DFT results

- Mg3La3Pt2Zn (P-62m): OFR2 (remark: doubtful: it includes the strain energy of another functional's geometry) E_form -0.7 eV atom⁻¹
- CaAu4Bi4 (I4/m): LDA E_form -0.2 eV atom⁻¹
- Cs2CoH4 (I4/mmm): r2SCAN (remark: doubtful: it includes the strain energy of another functional's geometry) E_form -0.1 eV atom⁻¹
- LiAlPb2O6 (P-31m): MACE-MPA-0 (machine-learned potential) E_form -1.5 eV atom⁻¹
- ordered Hf0.5Ti1.5Si (Fmm2): LDA (remark: doubtful: it includes the strain energy of another functional's geometry) E_form -0.7 eV atom⁻¹
- Ti5Ni3 (P4/mmm): rev-vdW-DF2 (remark: doubtful: it includes the strain energy of another functional's geometry) E_form -0.3 eV atom⁻¹
- Zr3TaV8 (R3m): HSE06 E_form 0.0 eV atom⁻¹
- CaRh3Ge2 (P6/mmm): rSCAN (remark: doubtful: it includes the strain energy of another functional's geometry) E_form -0.8 eV atom⁻¹